Simulation summary

According to r2SCAN, Li1 Sc3 Te4 (I4/mmm, no. 139) has a formation energy of -1.33 eV per atom.
At the r2SCAN level, La3Co2Ga3 (C2/m) shows a formation energy of -0.46 eV per atom.
According to optB86b-vdW, F72 Se11 Te1 (P$\bar{3}$, no. 147) has a formation energy of -1.70 eV per atom.
At the PBEsol level, Ti$_2$InN MAX phase shows a formation energy of -1.21 eV per atom.
According to r2SCAN, Sm3ScO6 (R-3) has a formation energy of -3.77 eV per atom.
At the r2SCAN level, P1 Rb1 Zn1 (P6$_3$/mmc, no. 194) shows a formation energy of -0.55 eV per atom.
According to r2SCAN+rVV10, Al5 Ca3 Sr4 (P6$_3$/mmc, no. 194) has a formation energy of -0.07 eV per atom.
According to r2SCAN, As1 Au3 Ca2 (Fmmm, no. 69) has a formation energy of -0.84 eV per atom.